Computed values

*Mo(N(CH3)2)4 → *Mo(CH3NCH2)(N(CH3)2)3 + *H over Si/Mo(110) (Si precoverage 14.3 atoms/nm²) (periodic surface cell of 1.75 square nanometres) was studied in r2SCAN+rVV10//rev-vdW-DF2 (remark: this method puts whole depositions too far uphill; includes a transfer of charge that depends on the cell, and is probably overstated; an adsorbed state may be short-lived; the surface itself rearranges), where its reaction energy with each species adsorbed separately equals -1.76 eV. Within DD-RSH-CAM, Al at an interstitial site (Al_i) in low quartz (silica) (remark: a lower state may be missing; the host's gap may be too wide; this method missed its lab check) is found to have a (+3/+1) charge transition level above the VBM of 5.45 eV, a (+3/+1) charge transition level below the CBM of 5.48 eV, a (+1/−1) charge transition level above the VBM of 7.95 eV and a (+1/−1) charge transition level below the CBM of 2.97 eV. gaseous AsH2I (name: iodoarsine) was studied in ωB97X-D3(BJ), where its harmonic vibrational frequency of mode 1 of 6 (ascending order) equals 266 cm-1, its harmonic vibrational frequency of mode 2 of 6 (ascending order) equals 708 cm-1, its harmonic vibrational frequency of mode 3 of 6 (ascending order) equals 716 cm-1, its harmonic vibrational frequency of mode 4 of 6 (ascending order) equals 1019 cm-1, its harmonic vibrational frequency of mode 5 of 6 (ascending order) equals 2258 cm-1 and its harmonic vibrational frequency of mode 6 of 6 (ascending order) equals 2266 cm-1. A C atom (bonded to 3 H and Al; one of 2 alike) of intact adsorbed AlMe2(OiPr) on hydroxylated α-Al2O3(0001), with 15.3 bridging OH per nm² (coverage 0.73 per nm²) was studied in PBEsol ΔSCF on r2SCAN+rVV10 geometries (remark: not checked against measurements), where its C 1s CLS (reference: C bonded to 3 H and Al in AlMe2(OiPr) gas) equals -2.10 eV. Within transition-state theory on HSE06-D3(BJ)//r2SCAN+rVV10, the reaction Ru(acac)2(CO)2 → Ru(acac)2(CO)* + CO (Ru(acac)2(CO)2 = bis(acetylacetonato)dicarbonylruthenium) on β-Si3N4(0001) with 6.0 OH and 6.0 NH per nm² (1.50 nm² cell, gas at 10 Pa) (remark: r2SCAN+rVV10 missed its lab check on sticking probabilities; a lower path may exist; the saddle may be that of another motion; the slab has a lower form; with estimated vibrations) is found to have a lg(k/s⁻¹) for the reaction starting from the adsorbed state, 250 °C of -4.8. Within r2SCAN+rVV10 on rescaled PBEsol geometries, the surface step with line direction [0001] on the (10-10) plane of ruthenium (P6_3/mmc, No. 194) (single-height step modelled by the stepped (4-1-30) surface without reconstruction, terraces 9.4 Å across ending in two closely spaced planes, edge termination ranked second in stability by PBEsol, whose most undercoordinated atom is 5-coordinate Ru) (remark: run without spin, though a magnetic state lies lower; such dipoles came out smaller than the few measured ones) is found to have a step-edge dipole p_step per unit cell along the step (positive if the work function drops) of 0.416 D. Hf-doped InGaZnO4 (R3m, 11.1% of In sites substituted, 1.4×10²¹ cm⁻³) (host crystal with unmixed Ga and Zn layers at its undoped r2SCAN lattice constants, regularly spaced neutral dopants on sites with mirror symmetry only, without spin-orbit effects) was studied in HSE06 on r2SCAN geometries (remark: this method missed its lab check; another form is close in energy, and other methods may prefer it), where its calculated energy gap change of the dopant-free host with an equal number of excess electrons in a homogeneous neutralizing background equals -0.130 eV, its optical band gap widening (undoped host, same electron concentration, jellium background) equals 1.257 eV, its optical effective mass m*_opt of the dopant-free host with as many extra electrons and a uniform neutralizing background equals 0.443 m_0 and its bare plasma energy of the jellium-doped host at the same electron density equals 2.06 eV. The reaction SiHCl3(g) → SiCl3* + H* (dissociative adsorption) at two neighbouring rebonded atoms at a step's foot (bare Si and bare Si) on clean Si(001)-(2×1) surface with rebonded SB step edges (4.73 nm² simulation cell) was studied in transition-state theory on RPBE//r2SCAN+rVV10 (remark: r2SCAN+rVV10 missed its lab check on barriers; a structure isn't fully relaxed; its electronic state is in doubt; the steps were kept buckled, though a level form with spins is lower in some methods), where its log10(rate/s⁻¹) per free site from the gas at 1 Torr, 400 °C equals -1.9, its log10(rate/s⁻¹) per free site from the gas at 1 Torr, 600 °C equals -1.1, its log10(rate/s⁻¹) per free site from the gas at 1 Torr, 800 °C equals -0.5 and its log10(rate/s⁻¹) per free site from the gas at 1 Torr, 1000 °C equals -0.1.